Computed values

orthorhombic BrI2La [Cmcm, orthorhombic] was studied in HSE12s, where its theoretical min. direct gap equals 3.394 eV.
Pt substituting for Si (next to 3 Co and 6 Ti) in TiCoSi [P-62m] (1 in 9) was studied in SOGGA11 (remark: doubtful: it includes the strain energy of another functional's geometry), where its substitution energy equals 0.7 eV.
Within PET-OMAD-S (machine-learned potential), the (100) facet of tetragonal Ag2Au5Cu [I4/mmm, tetragonal] (slab thickness = 10.0 Å) is found to have a surface energy per unit area of 1.3 J m⁻².
Within DFT (PBEsol), the (100) facet of monoclinic Cr2N5Zr3 [C2/m, monoclinic] (slab thickness = 4.4 Å) is found to have a mean nearest-neighbour (NN) spacing of 1.940 angstrom, a separation of the film's two opposite outermost atomic planes of 3.509 angstrom and a smallest interatomic separation of 1.779 angstrom.
triclinic As4Cs4Cu3Ni [P1, triclinic] was studied in PET-OMat-S (machine-learned potential), where its formation energy equals -0.3 eV/atom.
Within r2SCAN meta-GGA, the (110) facet of tetragonal GeIn2Te [I-42d, tetragonal] (slab thickness = 9.0 Å) is found to have an ionization energy of 4.8 eV.
trigonal BaGeO6Os [P312, trigonal] was studied in r2SCAN meta-GGA, where its V/N equals 14 Å³ per atom.
Within r2SCAN meta-GGA, the (110) surface of Sc4CoCu3 [P4/mmm] (8.9 Å film) is found to have a magnetic moment of 0.1 Bohr magnetons per atom.
Within r2SCAN+SOC, an Au substitutional on Mo (AuMo) (6-fold site) in monoclinic pentamolybdenum trisilicide (Mo5Si3) [C2/c, monoclinic] (substituted fraction x = 1/20) is found to have a N(E) within ~0.4 eV of EF of 0.624 states/eV per atom.
Within DFT (PBEsol), the (10-10) facet of hexagonal CaGe3V [P6_3/mmc, hexagonal] (slab thickness = 10.6 Å) is found to have an electron work function of 4.1 eV.
Cs2MoOF5 [I4mm] was studied in DFT (PBEsol), where its V/N equals 21 Å³ per atom.
The (100) facet of monoclinic Ag4Zn [C2/m, monoclinic] (slab thickness = 9.5 Å) was studied in vdW-DF3-opt2 (remark: doubtful: it includes the strain energy of another functional's geometry), where its surface energy per unit area equals 1.2 J m⁻².
Within BEEF-vdW, orthorhombic Fe2Mn2Ni5Pd [Pmmm, orthorhombic] is found to have a formation energy of 0.0 eV/atom.
A La substitutional on Ba (LaBa) in monoclinic BaCuP3Si2 [P2_1/m, monoclinic] (substituted fraction x = 1/6) was studied in PET-OMat-S+D3(BJ) (machine-learned potential), where its substitution energy equals 0.2 eV.
Within TM, a Cd substitutional on Pd (CdPd) (next to 2 Ga, 2 Ge and 7 Pd) in orthorhombic GaGe2Pd8 [Immm, orthorhombic] (x_Cd = 12.5%) is found to have a N(E) within ~0.4 eV of EF of 0.297 states/eV per atom.
The (010) facet of monoclinic O6Ti2U [C2/m, monoclinic] (slab thickness = 7.5 Å) was studied in MACE-MPA-0 (machine-learned potential), where its surface energy per unit area equals 0.7 J m⁻².
Within r2SCAN meta-GGA, spinel Ge2N4Sn is found to have an average electron effective mass of 0.16 m₀.
A Cl substitutional on C (Cl(C)) in vanadium aluminum carbide MAX phase [P6_3/mmc, hexagonal] (substituted fraction x = 1/8) was studied in DFT-LDA, where its N(E) within ~0.4 eV of EF equals 0.608 states/eV per atom.
Within DFT (PBEsol), Ti2TaMn3 [P4/mmm] is found to have a N(E) within ~0.2 eV of EF of 0.864 states/eV per atom, a Voigt–Reuss–Hill shear modulus of 84.51 GPa, a polycrystalline Young's modulus (Hill) of 224.2 GPa, a C11 of 396.4 GPa, a C12 of 128.8 GPa and a C13 of 124.8 GPa.
A slab cut parallel to the (001) plane of NiRuSi (roughly 10 angstroms thick, using the ordered phase's crystallographic axes, outermost nickel atoms replaced by palladium) was studied in DFT (PBEsol), where its electron work function equals 4.7 eV.
Within r2SCAN+SOC, the (110) facet of tetragonal Rh5W4Zn [P4/mmm, tetragonal] (slab thickness = 7.8 Å) (remark: doubtful) is found to have a N(E) within ~0.2 eV of EF of 0.905 states/eV per atom.
When InP (F-43m) is measured, the electron affinity is 4.3 eV ((100) face, cleaned and annealed surface, UV photoemission). Within DFT (PBEsol), the (100) surface of InP [P42/mnm] (7.2 Å film) is found to have an electron affinity χ of 4.1 eV.
Within r2SCAN+D3(BJ)-ATM, a neutral In vacancy defect (VIn) (site 4 of 4) in tetragonal In9Mg2Sn [P4/mmm, tetragonal] (24-atom simulation cell, with respect to the elemental phases) is found to have an E_f of 0.4 eV.
wolframite-type gallium tantalate was studied in r2SCAN+rVV10, where its V/N equals 11 Å³ per atom.
The (001) facet of orthorhombic AlLaPt [Pnma, orthorhombic] (slab thickness = 11.7 Å) was studied in HSE06 hybrid DFT, where its theoretical band gap equals 0.0 eV.
Within DFT (PBEsol), the (001) surface of Y5SnS4 [I4/m] (11.2 Å film) is found to have a N(E) within ~0.2 eV of EF of 0.325 states/eV per atom.
A free-standing 2D crystal of orthorhombic MoTaTe4 [Pmn2_1, orthorhombic] (layer count 1) was studied in r2SCAN+SOC (remark: doubtful: it includes the strain energy of another functional's geometry), where its formation energy equals -0.3 eV/atom.
Within HSE06 hybrid DFT, a Bi substitutional on Sn (BiSn) in triclinic thallium tin trichloride (TlSnCl3) [P-1, triclinic] (substituted fraction x = 1/6) (remark: doubtful) is found to have a theoretical widest gap in the density of states around EF of 1.431 eV.
Within r2SCAN meta-GGA, the (110) facet of tetragonal Al5CoCu3Ni [P4mm, tetragonal] (slab thickness = 4.1 Å) is found to have a mean nearest-neighbour (NN) spacing of 2.489 angstrom, a separation of the film's two opposite outermost atomic planes of 2.175 angstrom and a smallest interatomic separation of 2.423 angstrom.
Rh substituting for Co in MgCoGe [P4/nmm] (1 in 8) was studied in MS-PBEl, where its N(E) within ~0.4 eV of EF equals 0.458 states/eV per atom.
A free-standing 2D crystal of monoclinic ordered W0.5Mo0.5SeTe [Cm, monoclinic] (layer count 1) was studied in r2SCAN-L, where its theoretical min. direct gap equals 1.253 eV.
Within MACE-MPA-0 (machine-learned potential), monoclinic Co5Cr [Cm, monoclinic] is found to have a V/N of 11 Å³ per atom.